We ran DFT-PBEsol on a neutral As vacancy in AlInGa2P3As (Pm) (32-atom cell) (remark: doubtful) and found that its calculated widest gap near the Fermi level is 0.298 eV. When a neutral Ti vacancy (site 2 of 2) in barium strontium titanium oxide (BaSrTi<sub>2</sub>O<sub>6</sub>) (Cm) (30-atom cell) is calculated with DFT (LDA), the calculated widest gap near the Fermi level is 1.660 eV and the calculated gap between filled and empty levels is 0.000 eV. As measured, Ba0.5Sr0.5TiO3 (alloy, Pm-3m) has an optical gap of 3.96 eV (film).